Calculated properties

crystal & space group & method & remark & v_t (polycrystal) [km/s] & Debye temperature derived from elastic moduli [K] \\
\hline
Ba3In2BiSb3 & Cm & MACE-MPA-0 (machine-learned potential) & - & 1.393 & 138.2 \\
cesium potassium indium fluoride Cs2KInF4 & Cm & PET-MAD-S 1.6+D3(BJ) (machine-learned potential) & - & 1.365 & 157.5 \\
AlGa3Sb4O16 & C2 & SevenNet-l3i5 (machine-learned potential) & - & 3.850 & 576.6 \\
intermetallic Ca3Cu7MgZn & R3m & r²SCAN & - & 2.080 & 271.8 \\
Fe2Co5RuGa8 & I4/mmm & MACE-MPA-0 (machine-learned potential) & - & 2.807 & 404.2 \\
V4Co4Si3Ge & P-43m & SevenNet-l3i5 (machine-learned potential) & - & 2.529 & 357.5 \\
intermetallic Ta3WCo6 & P1 & EAM (force field) & doubtful: it relaxed to a cell whose proportions differ from the given one's by over 8% & 2.268 & 320.2 \\
intermetallic Mg2Pd5Ag2Au3 & C2/m & EAM (force field) & - & 1.606 & 212.6 \\